Compound  System  Method  Remark  ¹⁷O quadrupole coupling C_Q (eQV_zz/h) [MHz]
InGaZnO4 quenched into the amorphous state at 270 K ps⁻¹  O atom (bonded to 2 In, 1 Ga and 1 Zn; 2.55 Å from the defect) at an O vacancy (charge +2; the missing O was bonded to 1 In, 2 Ga and 1 Zn; nearest metals Ga at 2.1 Å, In at 2.2 Å, Ga at 2.3 Å, Zn at 2.4 Å and Ga at 3.6 Å)  LAK on r2SCAN geometries  such values missed their lab check; a learned potential made the glass  1.51